{"compound": "reaction Co(iPr-amd)2(g) + 3 SiH2I2(g) → CoSi2(s) + 2 HiPr-amd(g) + SiI2(g) + 4 HI(g)", "system": "HiPr-amd: N,N'-diisopropylacetamidine, iPr-amd: N,N'-diisopropylacetamidinate", "method": "RPBE//rev-vdW-DF2", "remark": "this method missed its lab check, putting depositions too far uphill", "reaction energy without zero-point or thermal corrections [eV]": 0.45, "reaction free energy at 200 °C with each gas at 1 bar [eV]": -1.61, "reaction free energy at 300 °C with each gas at 1 bar [eV]": -2.03, "reaction free energy at 400 °C with each gas at 1 bar [eV]": -2.45}
{"compound": "HfZrO4", "space_group": "Pc", "system": "substitutional W impurity at the Hf site paired with a substitutional N impurity at the O site (W_Hf–N_O), polar orthorhombic phase, Hf and Zr in alternate (001) planes, charge +3, at a 3-fold site of O, C1 symmetry, local vibrational mode: the highest of 2, mainly a stretch of W-N", "method": "r2SCAN", "remark": "its lab check passed, but had no case like this; the structure may be metastable in r2SCAN", "harmonic vibrational frequency [cm-1]": 910, "harmonic vibrational frequency with the defect's ¹⁴N replaced by ¹⁵N [cm-1]": 886, "¹⁸O-labelled mode wavenumber in the harmonic approximation (label replacing one ¹⁶O at 1.46 Å from the N of the defect) [cm-1]": 908}
{"compound": "the gas-phase insertion B(CH3)3 + GeH2 → CH3B(CH3)GeH2CH3", "method": "PW6B95-D3(BJ)//ωB97X-D3(BJ)", "remark": "the same calculation in ωB97M-V missed its lab check on activation energies", "enthalpy change at 298 K from the separated reactants to the singlet activated complex of step 2 of 2 [kJ mol⁻¹]": -58.2}
{"compound": "hydrogen-terminated diamond(111) with one H per top C atom", "system": "surface C atom (bonded to 3 C, and to Hf of the adsorbate; 0.1 Å above the adsorbate-free surface's top heavy atom) beside the adsorbed product of the step C-H* + HfCl4 → C-HfCl3* + HCl, 1.14 nm⁻² coverage", "method": "HSE06 ΔSCF on r2SCAN+rVV10 geometries", "remark": "its lab check passed, but had no case like this; the product may have lower forms", "E_B(C 1s) (adsorbate-free surface E_vac = 0, calibrated to one experimental line) [eV]": 287.48, "binding energy offset of the carbon 1s photoemission peak from the substrate's own peak [eV]": -0.75}
{"compound": "H loss from cyclo[CCH2CH2CHCHCH2CH2CH]* to the surface, giving cyclo[CCCH2CH2CHCHCH2CH2]* + H*, on Ir(100)", "method": "optB88-vdW//rev-vdW-DF2", "remark": "not checked against measurements", "ΔE_r (each adsorbed species calculated separately) [eV]": -0.70}
{"compound": "amorphous Ga2O3", "system": "Ga atom (bonded to 5 O; 3.57 Å from the defect) at an O vacancy with one H 3.0 Å away (charge -1; as H on metal; the missing O was bonded to 3 Ga; the metals nearest to the vacant site are Ga at 1.5 Å, Ga at 1.8 Å, Ga at 2.3 Å, Ga at 3.2 Å and Ga at 3.5 Å)", "method": "r2SCAN", "remark": "such values missed their lab check; a learned potential made the glass; metals trap two of the electrons", "⁷¹Ga quadrupole coupling C_Q (eQV_zz/h) [MHz]": -10.5, "quadrupolar asymmetry": 0.81}
{"compound": "amorphous Y2Si2O7", "system": "one Kr atom, at one cell's bottleneck, in a ring of 4 Y, 1 Si and 5 O atoms, centred 1.51 Å from the nearest atom of the undisturbed glass, closest contact Kr to O 2.53 Å", "method": "r2SCAN+rVV10", "remark": "a learned potential made the glass; bonds of the glass change; counted from a lower form of the glass; a lower path may be missing", "jump length across the barrier [angstrom]": 1.8, "maximum host-atom displacement between the endpoints of the migration step [angstrom]": 1.8, "saddle-point energy of that single hop relative to its higher-energy endpoint (lower-precision settings) [eV]": 0.60, "activation energy for that single hop out of the deeper well (coarser computational settings) [eV]": 1.15}
{"compound": "zircon-type HfSiO4", "system": "interstitial H paired with a substitutional La impurity at the Hf site (H_i–La_Hf), charge -1, spin 1/2, about C1 symmetry, nucleus: Si with 4 O at 1.62 to 1.64 Å, 1.87 Å from the atom with the most spin", "method": "DD-PBE0 on HSE06 geometries", "remark": "this charge is never the stable one", "spin-up minus spin-down electron count in the atom's Voronoi cell [electrons]": 0.000}